Calculated properties

| crystal | case | method | remark | activation barrier for polarization switching [meV per 4-atom cell] |
|---|---|---|---|---|
| single layer of SnS-type GeSe | fixed-cell homogeneous polarization reversal path at a biaxial strain of -2% | DFT-LDA | not checked against measurements | 9.12 |